Crystal	Space group	Method	Result
CuMn2	P-1	r²SCAN	Mn 3d partial density of states at the Fermi level per eV per Mn atom 0.30; Cu 3d partial density of states at the Fermi level per eV per Cu atom 0.055
potassium tritelluride	Pnma	r2SCAN+rVV10	distance between nearest tellurium atoms 2.85 Å; shortest K–Te distance 3.49 Å
In3ZnBa2	Cm	r²SCAN	average interband ε₂ between 800 and 2500 nm 21
AlZnPd2	P4/mmm	r²SCAN	density of electronic states at εF 0.34 per eV per atom